First-principles data

Mg2La2Sb2N (space group I4/mmm) | HSE | density of electronic states g(E) within roughly 0.2 eV on either side of the Fermi level 0.277 states/eV per atom
BaAuSbTe3 (space group P21/m) | GGA-PBEsol | G_H 18.21 GPa | modulus of elasticity (Hill average) 46.19 GPa | VRH Poisson's ratio 0.268 | aggregate compressional wave velocity V_P 2.818 km/s | transverse sound velocity v_t of the polycrystalline aggregate 1.587 km/s
MgCd2S2Se (space group Imm2) | HSE | calculated E_g 2.39 eV
MgZn4S4Se (space group Imm2) | MACE-MPA-0 (machine-learned potential) | formation energy per atom -0.91 eV per atom
Ti2CoCu3Al2 (space group Pm), neutral antisite Ti on the Al sublattice (5-fold site), 32-atom cell, from the pure elements | PET-OMat-S (machine-learned potential) | formation energy 0.22 eV
VWGe4(101) slab (space group P4/mmm), 9.1 Å film | rev-vdW-DF2 | calculated E_g 0.00 eV
TiTa2NbMo4(11-20) slab (space group R-3m), 4.5 Å film | r²SCAN+SOC (remark: doubtful: it includes the strain energy of another functional's geometry) | surface energy γ 2.74 J/m2
VTa2NbC4 (space group R-3m), (11-20) surface, 4.6 Å film | r²SCAN+SOC (remark: doubtful: it includes the strain energy of another functional's geometry) | surface energy γ 3.47 J/m2
Y3CuAl3Si2(10-10) slab (space group P-62m), 17.8 Å film | HSE | density of electronic states g(E) within roughly 0.2 eV on either side of the Fermi level 0.327 states/eV per atom
barytocalcite BaCaC2O6 | CAM-B3LYP | calculated maximum gap around the Fermi energy 9.974 eV | calculated occupied-unoccupied gap 9.974 eV
Ag5Te2Se(010) slab (space group C2/c), 13.4 Å film | GGA-PBEsol | surface energy γ 0.28 J/m2
SrSe2 (space group C2/c), P substitutional on Se, 1 in 16 | GGA-PBEsol | net μ_spin per cell 1 Bohr magnetons | largest atomic spin magnetic moment 0.277 Bohr magnetons
K2SrZn2S4(010) slab (space group C2/m), 8.0 Å film | r²SCAN | ionization energy 4.29 eV
La2Pt3InGe4 (space group P-4m2), neutral Ge-on-Pt antisite (5-fold site), 30-atom cell, from the pure elements | SG4 (remark: doubtful: it includes the strain energy of another functional's geometry) | formation energy 1.63 eV
thallium hexafluorogermanate(110) slab (space group Fm-3m), 9.0 Å film | GGA-PBEsol | surface energy γ 0.12 J/m2
Sc6S2Se (space group C2/m) | PET-MAD-S 1.6 (machine-learned potential) | bulk modulus B 77 GPa